DFT results

r²SCAN run on SrMgO4 in C2 finished: average of the 8 shortest interatomic distances from the Mg site = 2.276 Å